Calculated properties

## hydroxylated monoclinic HfO2(-111), with 2.3 terminal OH and 2.3 bridging OH per nm², C atom (in C10H24N3W; bonded to N and 3 C; C-N 1.50 Å, C-C 1.53 to 1.54 Å) of the adsorbed product of the step O-H* + W(NtBu)2(NMe2)2 → O-W(NtBu)2(NMe2)* + HNMe2, coverage 0.76 per nm²
PBEsol ΔSCF on r2SCAN+rVV10 geometries results
remark: not checked against measurements; the product may have lower forms
core-level C 1s binding-energy shift (relative to C bonded to N and 3 C in gaseous W(NtBu)2(NMe2)2): -0.45 eV